Simulation summary

Au2CdGeSe2S2 (P1); PBEsol+U; mean electron effective mass: 0.52 electron masses
BaSr3Al8 (P3m1), on the lattice of BaCa3Al8; OFR2; density of states within about 0.4 eV of the Fermi level: 0.470 states/eV per atom